Simulation summary

bare TiN(100), reaction [C2H5O]* + MoOCl4 → Cl* + [C2H5O]MoOCl3 at a full inhibitor layer of ethanol (bound by EtOH → C2H5O* + ½ H2; 6.7 per nm²), less one molecule per cell,, 1.78 nm² cell, gas at 10 Pa
functional: transition-state theory on optB88-vdW//r²SCAN+rVV10
remark: not checked against measurements; no saddle was found; the products lie above the transition state; with estimated vibrations
log10 of the reaction probability at 400 °C: 0.0